Within HSE06 (partly with r²SCAN force constants) + T-matrix and Boltzmann transport, Ba incorporated on the Ga sublattice (Ba_{Ga}) in beta-gallium oxide in C2/m (Ga tetrahedral site, q = -1, defect density 1e20 cm⁻³, without phonon–carrier scattering) (remark: the same calculation in r2SCAN missed its lab check on dopants that give free carriers; the defect's scattering is probably a little low; the longest shear waves are probably too slow) is found to have an average rate of phonon scattering by defects at 1 THz from bond-stiffness changes alone of 3.6 ns⁻¹.

Within r²SCAN+rVV10, anatase TiO2 with 1 Ga for Ti and 1 V for Ti in 16 formula units (lowest arrangement found, stress-free, space group P1) (remark: not checked against measurements) is found to have a maximum oxygen offset with respect to its site in the ideal structure of 0.15 Å.